Calculated properties

Formula; Symmetry; System; Method; Remark; Result
KCaBe2(BO3)2F; P-31c; at 300 K; r²SCAN; -; "frequency at 50% cumulative lattice thermal conductivity 91 1/cm; frequency at 90% cumulative lattice thermal conductivity 385 1/cm"
MoTe2; P-6m2; -; r2SCAN and r2SCAN+rVV10; signs depend on the cell's orientation; electro-optical coefficient r22 0.06 pm/V
NaMgF3; Cmcm; holes; HSE06 with spin–orbit coupling; -; "S (600 K, doping 1e+18 cm⁻³) 889 μV K⁻¹; S (600 K, doping 1e+19 cm⁻³) 690 μV K⁻¹; S (600 K, doping 1e+20 cm⁻³) 493 μV K⁻¹; S (600 K, doping 1e+21 cm⁻³) 299 μV K⁻¹"
Ge3F8; P21/c; p-type transport; r2SCAN with spin–orbit coupling; -; "peak thermoelectric power factor per relaxation time at 300 K 8.5 ×10¹⁰ W/(m K² s); peak thermoelectric power factor per relaxation time at 600 K 15 ×10¹⁰ W/(m K² s); peak thermoelectric power factor per relaxation time at 900 K 19 ×10¹⁰ W/(m K² s)"
ZnCr5Se8; F-43m; -; r²SCAN; -; "average self-force constant of Zn 84 N/m; average self-force constant of Cr 146 N/m; average self-force constant of Se 124 N/m"
TlV3O6(SeO3)2; P63; at 600 K; r2SCAN+rVV10; -; "cutoff frequency for 50% of the phonon heat transport in 100 nm grains 121 1/cm; cutoff frequency for 90% of the phonon heat transport in 100 nm grains 660 1/cm"
MoO3; Pc; -; r²SCAN; -; "powder SHG coefficient 33.2 pm/V; largest second-harmonic generation d coefficient for all-parallel polarisations 54.1 pm/V; Miller's delta 0.359 pm/V"
MgAl2Se4; I-42m; -; r2SCAN+rVV10 and r2SCAN; -; "longitudinal piezoelectric e constant maximised over direction 0.20 C m⁻²; longitudinal piezoelectric d constant maximised over direction 3.4 pC/N; highest piezoelectric d constant for shear deformation 6.9 pC/N; absolute value of the hydrostatic piezoelectric charge coefficient 0.0 pC/N; max. longitudinal piezo voltage constant g 51.0 mV m/N; largest squared thickness coupling factor 0.7 %"
BaSr4S5; Immm; negative charge carriers (e⁻); HSE06 with spin–orbit coupling; -; "peak thermoelectric power factor per relaxation time at 300 K 9.3 ×10¹⁰ W/(m K² s); peak thermoelectric power factor per relaxation time at 600 K 25 ×10¹⁰ W/(m K² s); peak thermoelectric power factor per relaxation time at 900 K 48 ×10¹⁰ W/(m K² s)"
SrHfTeO6; P-31c; -; r²SCAN; -; "√⟨u²⟩ per Cartesian component for Sr at 0 K 0.042 Å; √⟨u²⟩ per Cartesian component for Hf at 0 K 0.031 Å; √⟨u²⟩ per Cartesian component for Te at 0 K 0.030 Å; √⟨u²⟩ per Cartesian component for O at 0 K 0.056 Å"
U2Ti; P6/mmm; -; PBEsol with spin–orbit coupling; -; "TCR at 300 K 0.35 % per K; ρ(77 K) 13 micro-ohm cm; electrical resistivity ρ at 300 K of a 8 nm wire oriented along the most favourable of the three axes 68 micro-ohm cm; 300 K current-weighted mean free path of conduction electrons 2.0 nm; Drude momentum relaxation time at 300 K 6.7 fs; κ_el at 300 K from the Wiedemann–Franz relation 11 W/mK"
BaPb; Cmcm; holes; HSE06 with spin–orbit coupling; -; "S (600 K, doping 1e+18 cm⁻³) -12 μV K⁻¹; S (600 K, doping 1e+19 cm⁻³) -12 μV K⁻¹; S (600 K, doping 1e+20 cm⁻³) -11 μV K⁻¹; S (600 K, doping 1e+21 cm⁻³) -1 μV K⁻¹"